{"formula": "InGaZnO4 with an amorphous structure", "case": "In atom (bonded to 6 O; 3.87 Å from the defect) at interstitial H (charge -1; as H on metal; nearest metals Zn at 1.6 Å, In at 2.1 Å, Zn at 2.8 Å, In at 3.0 Å and Ga at 3.3 Å)", "xc": "r2SCAN", "remark": "not checked against measurements; a learned potential made the glass; usually not the lowest form at this charge; without the cell's charged background, about 0.2 eV higher per unit of positive charge; with the core hole its sign may differ", "initial-state In 1s core-level binding energy shift relative to the In average in the defect-free film [eV]": -0.48, "initial-state In 1s core-level binding energy shift relative to the same atom in the defect-free structure [eV]": -0.15}